low-density amorphous InGaZnO4 (mass density 5.53 g/cm³) containing an H_i defect, simulation cell of 168 atoms, sample ID 5 | HISS (remark: a learned potential made the glass; the activation energy is too high, to judge by measurements) | percolation barrier for migration, referenced to the deepest site, charge +1 1.75 eV